Simulation summary

PuNiGa (P31m); PBEsol (remark: not the ground state); unit cell dimension a: 6.605 angstrom; c lattice constant: 3.990 angstrom
Sc3Co2Zn3 (P31m); r2SCAN; unit cell dimension a: 6.697 angstrom; c lattice constant: 3.336 angstrom
Zr3Pt4Si4 (C2/m); r2SCAN; unit cell dimension a: 7.902 angstrom; unit-cell parameter b: 13.06 angstrom; c lattice constant: 4.025 angstrom
CuAl2-type FeGe2, Au-on-Fe substitution (AuFe), 1 in 8; r2SCAN; unit cell dimension a: 5.970 angstrom; c lattice constant: 5.025 angstrom; avg. dopant–NN distance (10 neighbors): 2.695 angstrom; relative change in mean atomic volume: 3.881 %
trigonal LiNbO3, Si-on-Li substitution (SiLi), 12.5% Si; r2SCAN; unit cell dimension a: 5.116 angstrom; c lattice constant: 13.92 angstrom; avg. dopant–NN distance (6 neighbors): 1.813 angstrom; relative change in mean atomic volume: -0.594 %
pyrochlore Ca2Ta2O7, Fe-on-Ta substitution (FeTa), 1 in 8; r2SCAN; unit cell dimension a: 10.35 angstrom; avg. dopant–NN distance (6 neighbors): 1.855 angstrom; relative change in mean atomic volume: -2.298 %
HfCo4Ga3 (P4/mmm); r2SCAN; unit cell dimension a: 4.045 angstrom; c lattice constant: 6.051 angstrom
CsAu2P (Cmcm); HSE06; unit cell dimension a: 4.585 angstrom; unit-cell parameter b: 14.79 angstrom; c lattice constant: 7.648 angstrom; crystallographic density D_x: 7.148 g/cm³; nearest-neighbor distance averaged over all atoms: 2.700 angstrom; shortest interatomic distance: 2.357 angstrom
YMnC2 (P63/mmc), Ge-on-C substitution (GeC), 1 in 16; PBEsol; unit cell dimension a: 3.397 angstrom; c lattice constant: 9.542 angstrom; mean separation between the doped site and its nearest neighbour (NN): 1.882 angstrom; relative change in mean atomic volume: 3.970 %
NbO2I, atomically thin sheet; HSE06; unit cell dimension a: 3.747 angstrom; unit-cell parameter b: 3.934 angstrom; thickness d from the bottommost to the topmost atom: 7.297 angstrom
Ta4TiC5 (R-3m), P substituting for C (site 2 of 3), 1 in 20; r2SCAN; unit cell dimension a: 3.165 angstrom; c lattice constant: 38.71 angstrom; avg. dopant–NN distance (6 neighbors): 2.421 angstrom; relative change in mean atomic volume: 2.382 %
Ga6Te5Se, Ge substituting for Ga (site 2 of 6) in a sheet, 1 in 18; r2SCAN; unit cell dimension a: 4.099 angstrom; unit-cell parameter b: 23.33 angstrom; thickness d from the bottommost to the topmost atom: 5.244 angstrom; avg. dopant–NN distance (4 neighbors): 2.604 angstrom; relative change in area per atom: 0.995 %
Mg6CoSn2 (P-62m); r2SCAN; unit cell dimension a: 8.087 angstrom; c lattice constant: 3.271 angstrom
TiCuSn4 (P4/mcc); PBEsol; unit cell dimension a: 6.807 angstrom; c lattice constant: 5.314 angstrom; crystallographic density D_x: 7.906 g/cm³; nearest-neighbor distance averaged over all atoms: 2.795 angstrom; shortest interatomic distance: 2.657 angstrom
Nb3Ti5C8 (R3m), B-on-C substitution (BC) (site 2 of 8), 4.17% B; r2SCAN; unit cell dimension a: 3.112 angstrom; c lattice constant: 60.78 angstrom; avg. dopant–NN distance (6 neighbors): 2.239 angstrom; relative change in mean atomic volume: 0.395 %
TiMoCoAl (F-43m), W-on-Mo substitution (WMo), 1 in 8; r2SCAN; unit cell dimension a: 6.137 angstrom; avg. dopant–NN distance (8 neighbors): 2.655 angstrom; relative change in mean atomic volume: 0.002 %
MnCr2O8, sheet; r2SCAN; unit cell dimension a: 5.003 angstrom; thickness d from the bottommost to the topmost atom: 6.371 angstrom
Ca3IrAl3Si2 (P-62m); r2SCAN; unit cell dimension a: 6.885 angstrom; c lattice constant: 4.338 angstrom; crystallographic density D_x: 4.192 g/cm³; nearest-neighbor distance averaged over all atoms: 2.770 angstrom; shortest interatomic distance: 2.690 angstrom
PtNi7Ge8 (Cm), Fe-on-Ni substitution (FeNi) (site 4 of 5), 1 in 14; r2SCAN; unit cell dimension a: 10.74 angstrom; unit-cell parameter b: 6.910 angstrom; c lattice constant: 5.896 angstrom; avg. dopant–NN distance (10 neighbors): 2.567 angstrom; relative change in mean atomic volume: -0.287 %
BaMgPt2Al (I-4m2); r2SCAN; unit cell dimension a: 4.312 angstrom; c lattice constant: 11.69 angstrom; crystallographic density D_x: 8.840 g/cm³; nearest-neighbor distance averaged over all atoms: 2.764 angstrom; shortest interatomic distance: 2.611 angstrom
Ta2Fe3Ga (P63/mmc), Al substituting for Ga, 1 in 6; r2SCAN; unit cell dimension a: 4.839 angstrom; c lattice constant: 8.030 angstrom; avg. dopant–NN distance (6 neighbors): 2.469 angstrom; relative change in mean atomic volume: 0.065 %
Pt5Al (P-62m); r2SCAN; unit cell dimension a: 4.801 angstrom; c lattice constant: 4.520 angstrom
Ta3Nb2VC6 (P3m1), Sc substituting for Ta (site 2 of 3), 1 in 12; r2SCAN; unit cell dimension a: 3.136 angstrom; c lattice constant: 15.29 angstrom; avg. dopant–NN distance (6 neighbors): 2.257 angstrom; relative change in mean atomic volume: 0.283 %
K2NiF4-type Ca2SiO4, Ba-on-Ca substitution (BaCa), 1 in 10; r2SCAN; unit cell dimension a: 3.598 angstrom; c lattice constant: 11.82 angstrom; avg. dopant–NN distance (9 neighbors): 2.609 angstrom; relative change in mean atomic volume: 3.388 %